DFT-r2SCAN run on CuAl2 in I4/mcm, interstitial O, under 1 bar each of H2O and H2, if no compound forms (remark: not checked against measurements; beyond the dilute limit, so only a formal value) finished: log₁₀ solubility of O (O/host atomic ratio) at 100 °C = 20.8, log₁₀ solubility of O (O/host atomic ratio) at 400 °C = 10.4, log₁₀ solubility of O (O/host atomic ratio) at 800 °C = 5.7
DFT-r2SCAN run on Al in Fm-3m, #225, O–vacancy complex, equilibrated vacancies, P_O2 = 1 bar, provided no compound phase forms (remark: not checked against measurements; beyond the dilute limit, so only a formal value) finished: log₁₀ solubility of O (O/host atomic ratio) at 100 °C = 35.1, log₁₀ solubility of O (O/host atomic ratio) at 400 °C = 17.7, log₁₀ solubility of O (O/host atomic ratio) at 800 °C = 9.8
RPBE on rescaled r²SCAN geometries run on Au in Fm-3m, interstitial O, under 1 bar of O2, if no compound forms (remark: the same calculation in r2SCAN missed its lab check on heats of solution) finished: log₁₀ solubility of O (O/host atomic ratio) at 100 °C = -24.5, log₁₀ solubility of O (O/host atomic ratio) at 400 °C = -15.5, log₁₀ solubility of O (O/host atomic ratio) at 800 °C = -11.2
DFT-r2SCAN run on ScAl in Pm-3m, #221, oxygen interstitial (O_i), H2O and H2 partial pressures of 1 bar each, compound formation neglected (remark: not checked against measurements; beyond the dilute limit, so only a formal value) finished: log₁₀ solubility of O (O/host atomic ratio) at 100 °C = 33.7, log₁₀ solubility of O (O/host atomic ratio) at 400 °C = 17.9, log₁₀ solubility of O (O/host atomic ratio) at 800 °C = 10.7
RPBE on rescaled r²SCAN geometries run on RuSi in Pm-3m, interstitial O, under 1 bar of O2, if no compound forms (remark: not checked against measurements) finished: log₁₀ solubility of O (O/host atomic ratio) at 100 °C = -31.2, log₁₀ solubility of O (O/host atomic ratio) at 400 °C = -19.0, log₁₀ solubility of O (O/host atomic ratio) at 800 °C = -13.3
PBEsol on rescaled r²SCAN geometries run on Zr in P6_3/mmc, #194, O–vacancy complex, equilibrated vacancies, P_H2O = P_H2 = 1 bar, provided no compound phase forms (remark: not checked against measurements; a site further from the vacancy may bind it more; beyond the dilute limit, so only a formal value) finished: log₁₀ solubility of O (O/host atomic ratio) at 100 °C = 13.8, log₁₀ solubility of O (O/host atomic ratio) at 400 °C = 7.1, log₁₀ solubility of O (O/host atomic ratio) at 800 °C = 4.2
PBEsol on rescaled r²SCAN geometries run on Nb in Im-3m, #229, oxygen interstitial (O_i), H2O and H2 partial pressures of 1 bar each, compound formation neglected (remark: the same calculation in r2SCAN missed its lab check on heats of solution; beyond the dilute limit, so only a formal value) finished: log₁₀ solubility of O (O/host atomic ratio) at 100 °C = 19.5, log₁₀ solubility of O (O/host atomic ratio) at 400 °C = 10.1, log₁₀ solubility of O (O/host atomic ratio) at 800 °C = 5.9
r²SCAN+rVV10 on rescaled r²SCAN geometries run on TiB2 in P6/mmm, #191, oxygen interstitial (O_i), H2O and H2 partial pressures of 1 bar each, compound formation neglected (remark: not checked against measurements) finished: log₁₀ solubility of O (O/host atomic ratio) at 100 °C = -65.5, log₁₀ solubility of O (O/host atomic ratio) at 400 °C = -37.4, log₁₀ solubility of O (O/host atomic ratio) at 800 °C = -24.2